Simulation summary

ScIn2SiS2 in C2/c, monoclinic, at 1 GPa by BEEF-vdW => density of electronic states g(E) within roughly 0.4 eV on either side of the Fermi level 0.228 states/eV per atom
MgVF6 in R-3, rhombohedral by GGA-PBEsol => volume per atom 13 Å^3/atom
FeZn3O4 in Amm2, spins parallel by HSE => highest spin moment of any atom 3.607 Bohr magnetons
SnGe11Si2 in R3m, rhombohedral, at 6 GPa by r²SCAN => a-axis lattice constant 3.936 Å, c-axis lattice parameter 67.63 Å, crystal density 5.347 g/cm3, average nearest-neighbor distance 2.393 Å, shortest Ge nearest-neighbour distance 2.349 Å, first-shell Ge bond distance (max.) 2.572 Å